Simulation summary

Task: estimate the TPSS result for hexagonal Zr3In in #194.
Answer: DOS near E_F (about ±0.2 eV) 0.939 states/eV per atom

Task: estimate the DFT (r2SCAN) result for orthorhombic TaNbAu3 in #63.
Answer: DOS near E_F (about ±0.2 eV) 0.610 states/eV per atom

Q: What does BEEF-vdW give for monoclinic In4SSeTe4 in #6 (lattice fixed to that of Sb4SSeTe4)?
A: The DOS near E_F (about ±0.2 eV) is 0.139 states/eV per atom.

Q: What does MS-PBEl give for orthorhombic Nb5Cr in #65?
A: The DOS near E_F (about ±0.2 eV) is 1.234 states/eV per atom.

Q: What does optB86b-vdW give for orthorhombic RhAuAg4 in #47?
A: The DOS near E_F (about ±0.2 eV) is 0.620 states/eV per atom, the spin polarisation in the vicinity of the Fermi level is -22.97 % and the largest atomic spin magnetic moment is 0.380 Bohr magnetons.

Q: What does GAM give for tetragonal Pd5SnSe2 in #139 (+3% equibiaxial strain in (001), other strain components zero)?
A: The DOS near E_F (about ±0.2 eV) is 0.529 states/eV per atom.

Q: What does PBEsol+SOC give for tetragonal TiNi2B2 in #139?
A: The DOS near E_F (about ±0.2 eV) is 0.574 states/eV per atom.

Task: estimate the rSCAN result for Li2RuIn in F-43m.
Answer: DOS near E_F (about ±0.2 eV) 0.501 states/eV per atom and mean magnitude of the group velocity on the Fermi surface 4.554 10⁵ m/s

Q: What does mBEEF give for tetragonal LuHfZr2N in #123?
A: The DOS near E_F (about ±0.2 eV) is 0.887 states/eV per atom.

Task: estimate the DFT (r2SCAN) result for orthorhombic ordered YAs0.75Sb0.25 in #65 (lattice fixed to that of Sc4As3Sb).
Answer: DOS near E_F (about ±0.2 eV) 0.104 states/eV per atom

Task: estimate the DFT (r2SCAN) result for cubic FeTaF6 in #225 (-2% [001] uniaxial strain).
Answer: DOS near E_F (about ±0.2 eV) 0.397 states/eV per atom, spin polarisation in the vicinity of the Fermi level -100 %, largest atomic spin magnetic moment 3.397 Bohr magnetons, strain-induced change in total energy -16.50 meV/atom and σ (uniaxial, tension positive) -3.073 GPa

Q: What does DFT (r2SCAN) give for rhombohedral ordered In0.75Ga0.25P in #166?
A: The DOS near E_F (about ±0.2 eV) is 0.498 states/eV per atom.

Task: estimate the DFT (r2SCAN) result for orthorhombic ZnCuSb2 in #38.
Answer: DOS near E_F (about ±0.2 eV) 0.294 states/eV per atom, mean magnitude of the group velocity on the Fermi surface 10.61 10⁵ m/s, direction-averaged ω_p 6.887 eV and mean ρ_0 × λ over crystal directions 12.80 10⁻¹⁶ Ω m²

Task: estimate the hybrid DFT (HSE06) result for cubic VW in #227 (+1.5% equibiaxial strain in (111), other strain components zero).
Answer: DOS near E_F (about ±0.2 eV) 0.775 states/eV per atom, mean magnitude of the group velocity on the Fermi surface 5.935 10⁵ m/s, strain-induced change in total energy 9.624 meV/atom and mean in-plane stress σ_∥ (positive = tensile) 6.913 GPa

Q: What does LDA+SOC give for tetragonal Hf4RhCu in #123 (lattice fixed to that of Hf4RhAu)?
A: The DOS near E_F (about ±0.2 eV) is 0.619 states/eV per atom.

Task: estimate the BEEF-vdW result for HfZr2Cu in P4/mmm (on the lattice of HfZr2Ag).
Answer: DOS near E_F (about ±0.2 eV) 0.851 states/eV per atom and mean magnitude of the group velocity on the Fermi surface 2.471 10⁵ m/s

Task: estimate the HISS result for tetragonal VGeP in #129.
Answer: DOS near E_F (about ±0.2 eV) 0.127 states/eV per atom, isotropic shear modulus μ (Hill approximation) 139.5 GPa, VRH-averaged elastic modulus E 332.4 GPa, elastic constant C11 364.9 GPa, elastic constant C12 90.90 GPa and elastic constant C13 61.28 GPa

Q: What does hybrid DFT (HSE06) give for Au2Cu in I4/mmm?
A: The DOS near E_F (about ±0.2 eV) is 0.240 states/eV per atom and the mean magnitude of the group velocity on the Fermi surface is 12.99 10⁵ m/s.

Task: estimate the DFT-PBEsol result for tetragonal AuPt2Zn in #119 (biaxially strained by -2% in the (001) plane).
Answer: DOS near E_F (about ±0.2 eV) 0.680 states/eV per atom, mean magnitude of the group velocity on the Fermi surface 3.893 10⁵ m/s, strain-induced change in total energy 6.391 meV/atom and mean in-plane stress σ_∥ (positive = tensile) -3.442 GPa

Q: What does rSCAN give for RuZn6 in Fm-3m?
A: The DOS near E_F (about ±0.2 eV) is 0.383 states/eV per atom.

Task: estimate the WC result for Y2SnS in R-3m (on the lattice of Y2GeS).
Answer: DOS near E_F (about ±0.2 eV) 0.496 states/eV per atom and mean magnitude of the group velocity on the Fermi surface 3.632 10⁵ m/s

Task: estimate the OFR2 result for tetragonal La2Pd2PBiO2 in #99.
Answer: DOS near E_F (about ±0.2 eV) 0.504 states/eV per atom

Q: What does DFT (r2SCAN) give for MgNiTh2N4 in Pmm2 (+4.5% shear strain between [001] and [100])?
A: The DOS near E_F (about ±0.2 eV) is 0.184 states/eV per atom, the strain-induced change in total energy is 2.060 meV/atom and the shear stress component is 0.964 GPa.

Q: What does DFT (LDA) give for monoclinic ZnPt2Si2 in #12?
A: The DOS near E_F (about ±0.2 eV) is 0.284 states/eV per atom.